Simulation summary

* clean (0001) surface of cobalt, C atom (in CH2O; bonded to 2 H and O, and to Co of the surface) of the adsorbed product of the step OMe* → H2C=O* + H* (earlier: OMe is adsorbed alone), adsorbate coverage of 1.19 per nm²: RPBE ΔSCF on r²SCAN+rVV10 geometries (remark: not checked against measurements; the product may have lower forms) core-level C 1s binding-energy shift (relative to C bonded to 3 H and O in gaseous MeOH, after adding the adsorbate-free surface's work function) -3.06 eV
* half-monolayer (2×1) phase of O in triply coordinated sites on Mo(110), C atom (in C4H10O3P; bonded to 2 H and 2 C; one of 2 alike) of reacted BuPO3H2 (split into C4H10O3P (on Mo) and H (on O)), adsorbate coverage of 0.55 per nm²: r²SCAN ΔSCF on r²SCAN+rVV10 geometries (remark: not checked against measurements; other products may be lower) core-level C 1s binding-energy shift (relative to C bonded to 2 H and 2 C in gaseous BuPO3H2, a mean over 2 such atoms, after adding the adsorbate-free surface's work function) -0.59 eV, initial-state part of the C 1s shift (relative to C bonded to 2 H and 2 C in gaseous BuPO3H2, a mean over 2 such atoms, after adding the adsorbate-free surface's work function) 0.50 eV, final-state (screening) part of the C 1s shift (relative to C bonded to 2 H and 2 C in gaseous BuPO3H2, a mean over 2 such atoms, after adding the adsorbate-free surface's work function) -1.09 eV
* h-BN in P63/mmc, B on N's site next to C on N's site, at the measured lattice, charge +1, atom: C with 4 B at 1.47 to 1.71 Å, part of the defect: PBEsol ΔSCF on r²SCAN geometries (remark: such values missed their lab check) ΔE<sub>B</sub>(C 1s) relative to C_N (q = -1) 5.53 eV
* clean (-111) face of ZrO<sub>2</sub> in the monoclinic phase, C atom (in C12H10Co2O6; bonded to O, C and 2 Co) of reacted dicobalt hexacarbonyl tert-butylacetylene (rearranged), adsorbate coverage of 0.75 per nm²: HSE06 ΔSCF on r²SCAN+rVV10 geometries (remark: not checked against measurements; other products may be lower; less sure, as electrons probably drifted into a level that the hole pulls down) core-level C 1s binding-energy shift (relative to C bonded to O and Co in gaseous CCTBA, a mean over 6 such atoms) -1.80 eV